Mg at the (11-23)[1-100] symmetric tilt grain boundary in hcp Ru, one solute atom per 0.83 nm²; PBEsol (remark: the same calculation in r2SCAN missed its lab check); segregation energy from a substitutional site in bulk Ru (negative if bound) (most stable site) -1.33 eV